First-principles data

The (001) surface of AgIn2AsS2 in I-4m2, no. 119 (a half-occupied layer of Ag termination above S, from the bulk band edges) was studied in HSE, where its ionization energy equals 5.71 eV.
O on the P site (O_P) in BaP4Te2 in Pnma, no. 62 (site 4c at 0.1 0.25 0.67) was studied in HSE, where its transition level above valence band (+1/-1) equals 0.77 eV and its transition level below conduction band (+1/-1) equals 0.93 eV.
A defect pair of a Se-site vacancy and Mo on the W site (V_Se–Mo_W) in 2H-WSe2 in P63/mmc, no. 194 was studied in HSE (remark: shallow levels aren't counted), where its highest stable charge equals 0 e and its lowest stable charge equals -1 e.
Within r²SCAN, a randomly substituted solid solution of YxHo1−xN (x = 0.754) in Fm-3m, no. 225 is found to have a volume of 14.6 Å³/atom.
A neutral Zr vacancy in Zr4C2BiP in P-6m2 (site 2h at 1/3 2/3 0.18, Zr-rich) was studied in r²SCAN, where its unrelaxed formation energy equals 4.23 eV and its change of net moment equals 0.0 μB.
Zr on the Tb site (Zr_Tb) in Tb3Cu3Sb4 in I-43d, no. 220 was studied in r²SCAN with HSE06 band edges (remark: further charges may be stable; 4f levels left out), where its transition level above valence band (+1/0) equals 0.57 eV and its transition level below conduction band (+1/0) equals 0.01 eV.
Within r²SCAN, the (101) surface of Cu2FeSnS4 in I-42m (ending in half a plane of Sn over S) is found to have an empty surface states below conduction bottom of 0.19 eV and a tensile surface stress averaged over directions of 0.5 N/m.
Within PBE0, a defect pair of a native O interstitial and the H interstitial (O_i–H_i) in quartz (SiO2) in P3221, no. 154 is found to have a transition level above valence band (+1/0) of 2.68 eV and a transition level above valence band (0/-1) of 3.17 eV.
Within r²SCAN, the (10-1) surface of SrRuF6 in P-1, no. 2 (F termination above F and F) is found to have a moment within spheres of topmost atoms (Ru) of 1.13 μB.
Within r²SCAN with HSE06 band edges, an O-site vacancy (V_O) in tetragonal Sr2MgMoO6 (site 4e at 0 0 0.26, in the growth that favours it most) (remark: further charges may be stable) is found to have a formation energy with Fermi level in mid gap of -1.51 eV.
The (010) surface of Ba2Ir2InSn3 in Cm (ending in Ba2Ir2InSn3 over Ba2Ir2InSn3) was studied in r²SCAN, where its tensile surface stress averaged over directions equals 1.0 N/m.
The (110) surface of BaPt2Si2 in C2/c, no. 15 (Ba termination above Si) was studied in r²SCAN, where its work function equals 2.64 eV.